The reaction [C2H3O2]* + Ru(EtCp)(NC4H4) → EtCp* + [C2H3O2]Ru(NC4H4) (Ru(EtCp)(NC4H4) = (ethylcyclopentadienyl)(pyrrolyl)ruthenium) at a full inhibitor layer of acetic acid (bound by AcOH + OH* → C2H3O2* + H2O; 3.4 per nm²) on OH-terminated amorphous SiO₂ (4.1 OH nm⁻²) (1.45 nm² cell, gas at 10 Pa) was studied in transition-state theory on ωB97M-V//r²SCAN+rVV10 (remark: not checked against measurements; a higher saddle may lie on the way; from a constrained structure, not a true saddle; one patch of a glass that a learned potential made; the by-product is still bonded; the slab has a lower form; with estimated vibrations), where its log10(net TOF / s⁻¹) at 150 °C, without competing reactions equals -29.8, its log10(net TOF / s⁻¹) at 250 °C, without competing reactions equals -23.6 and its log10(net TOF / s⁻¹) at 350 °C, without competing reactions equals -19.5.